First-principles data

crystal, case, method, remark, thermochemical reaction threshold ΔE(0 K) [eV]
dissociative electron capture by gaseous MoOClBr to give MoClBr + O⁻, -, ωB97M-V//ωB97X-D3(BJ), "not checked against measurements; unsure, as CCSD(T) disagrees", 5.04
the gas-phase dissociative ionization e⁻ + OAc → CH3CO + O⁺ + 2 e⁻, parent molecule: the neutral radical of the acetato ligand, CCSD(T)//ωB97X-D3(BJ), not checked against measurements, 17.81
"dissociative electron ionisation of isolated TeCl(SH) (products: TeCl, SH⁺, 2 e⁻)", -, r2SCAN-D4//ωB97X-D3(BJ), not checked against measurements, 12.60
gas-phase ion-pair formation e⁻ + TiCp2Me → TiCpMe⁺ + Cp⁻ + e⁻, -, r2SCAN-D4//ωB97X-D3(BJ), not checked against measurements, 8.36
dissociative electron attachment to gas-phase Ta(NH₂)₄ forming NH₂⁻ and Ta(NH₂)₃, -, CCSD(T)//ωB97X-D3(BJ), not checked against measurements, 3.13
gas-phase electron-impact dissociative ionization e + AsClBr₂ → AsClBr⁺ + Br + 2e, -, r2SCAN-D4//ωB97X-D3(BJ), not checked against measurements, 11.14
reaction Re(O)H(g) + e⁻ → ReO⁺(g) + H⁻(g) + e⁻, -, B2GP-PLYP-D3(BJ)//ωB97X-D3(BJ), not checked against measurements; a ground state's spin is unsure, 11.51
gas-phase dissociative ionization e⁻ + SnMe2(NMe2) → SnMe(NMe2) + CH3⁺ + 2 e⁻, -, PBE0-D3(BJ)//ωB97X-D3(BJ), not checked against measurements, 11.24
dissociative attachment process e + CF₃CHFCHF₂ → H + CHF₂CFCF₃⁻ in the gas phase, "parent molecule: 1,1,1,2,3,3-hexafluoropropane", PBE0-D3(BJ)//ωB97X-D3(BJ), not checked against measurements, 1.95
gas-phase dissociative ionization e⁻ + GeMeI3 → GeMeI2 + I⁺ + 2 e⁻, -, PBE0-D3(BJ)//ωB97X-D3(BJ), not checked against measurements, 12.97
the gas-phase ion-pair formation e⁻ + TeH(SiMe3) → TeH⁻ + SiMe3⁺ + e⁻, -, r2SCAN-D4//ωB97X-D3(BJ), not checked against measurements, 7.09
reaction TeHCl(g) + e⁻ → TeH⁺(g) + Cl⁻(g) + e⁻, -, CCSD(T)//ωB97X-D3(BJ), not checked against measurements, 7.91
gas-phase dissociative ionization e⁻ + SiMe2(nBu) → SiMe(nBu) + CH3⁺ + 2 e⁻, -, PBE0-D3(BJ)//ωB97X-D3(BJ), not checked against measurements, 12.83
electron-attachment-induced dissociation of gaseous SiBr into Si⁻ and a neutral bromine atom, -, ωB97M-V//ωB97X-D3(BJ), not checked against measurements, 2.45
dissociative attachment process e + RuCl₂Br₂ → Br + RuCl₂Br⁻ in the gas phase, -, PBE0-D3(BJ)//ωB97X-D3(BJ), not checked against measurements, -1.60
gas-phase dissociative electron attachment e⁻ + Al(vinyl) → Al + C2H3⁻, -, PBE0-D3(BJ)//ωB97X-D3(BJ), not checked against measurements, 2.77
dissociative electron capture by gaseous RuHCl to give RuH + Cl⁻, -, B2GP-PLYP-D3(BJ)//ωB97X-D3(BJ), not checked against measurements; a ground state's spin is unsure, -0.07
gas-phase dissociative ionization e⁻ + GaCl(NMe2) → GaCl + NMe2⁺ + 2 e⁻, -, CCSD(T)//ωB97X-D3(BJ), "not checked against measurements; a ground state's spin is unsure; the ion is taken intact, though it has a lower isomer", 9.84
"dissociative electron ionisation of isolated RuI(CO) (products: RuI, CO⁺, 2 e⁻)", -, r2SCAN-D4//ωB97X-D3(BJ), not checked against measurements; a ground state's spin is unsure, 16.08
gas-phase dissociative ionization e⁻ + [Al(NMe2)3]2 → Al(NMe2)3⁺ + Al(NMe2)3 + 2 e⁻, -, PBE0-D3(BJ)//ωB97X-D3(BJ), not checked against measurements, 9.42
ionizing collision of an electron with a free SI molecule yielding S + I⁺ + 2e, -, B2GP-PLYP-D3(BJ)//ωB97X-D3(BJ), not checked against measurements, 12.37
gas-phase dissociative electron attachment e⁻ + CoCp(CO) → CoCp⁻ + CO, -, B2GP-PLYP-D3(BJ)//ωB97X-D3(BJ), not checked against measurements; a structure keeps a stray imaginary mode, 1.31
dissociative electron capture by gaseous RuHCl₂ to give RuCl₂ + H⁻, -, ωB97M-V//ωB97X-D3(BJ), not checked against measurements, 1.48
the gas-phase dissociative ionization e⁻ + CuCl(C2H4) → CuCl + C2H4⁺ + 2 e⁻, -, CCSD(T)//ωB97X-D3(BJ), not checked against measurements, 12.27